trigonal La2PI2 [P-3m1], structure optimized with r2SCAN by r2SCAN + SOC (remark: without dispersion, so weakly bound layers or chains may lie too far apart) -> ballistic conductance per area (across the (0001) plane) 0.0274 ×10¹⁵ S/m², ballistic conductance per area (across the (10-10) plane) 0.248 ×10¹⁵ S/m², ballistic conductance per area (across the (11-20) plane) 0.251 ×10¹⁵ S/m², ballistic conductance per area (across the (10-11) plane) 0.236 ×10¹⁵ S/m²
gas-phase dissociative ionization e⁻ + MeCN → CN⁺ + CH3 + 2 e⁻, parent molecule: acetonitrile by PBE0-D3(BJ)//ωB97X-D3(BJ) -> thermochemical threshold energy at 0 K 19.31 eV